Simulation summary

Crystal, Space group, Case, Method, Remark, Result
MnZrS3, P21/m, at 300 K, DFT-r2SCAN, -, κL along a in a single 100 nm grain 1.7 W m-1 K-1; b-axis κph within one 100 nm crystallite 3.7 W m-1 K-1; lattice thermal conductivity along the c axis within a single 100 nm grain 3.0 W m-1 K-1
Gd3NiAlS7, #173, at 300 K, DFT-r2SCAN, -, Λ_median of heat-carrying phonons 38 nm; thermal-conductivity-weighted median phonon group velocity 2.2 km/s; median relaxation time of heat-carrying phonons 17 ps
Ag5AuF6, #12, -, r²SCAN+SOC, "The undoped crystal's own electrons and holes change the coefficient by 10 μV/K or more up to 10¹⁸ per cm³ at 600 K and up to 10²⁰ at 900 K, and the second set's often at heavier doping and lower temperature too. Those values, of which some even have their sign reversed, hang on the gap, and on giving electrons and holes the same relaxation time. r2SCAN usually makes a gap too narrow. HSE06 gives these bands a gap of 1.76 eV", "Seebeck coefficient α (undoped, direction of maximum σ, T = 600 K) -327 μV/K; Seebeck coefficient α (undoped, direction of maximum σ, T = 900 K) -284 μV/K; Seebeck coeff. (intrinsic, 2nd most conductive direction, 600 K) -212 μV/K; Seebeck coeff. (intrinsic, 2nd most conductive direction, 900 K) -234 μV/K; undoped Seebeck coefficient along the third-best conducting direction at 600 K -208 μV/K; undoped Seebeck coefficient along the third-best conducting direction at 900 K -198 μV/K"
SrY2Se4, #62, -, DFT-HSE06, -, high-frequency dielectric constant 5.98; n 2.45; birefringence magnitude 0.061; sub-gap reflectivity R 0.176; electronic polarizability αe 28.7 Å³ per formula unit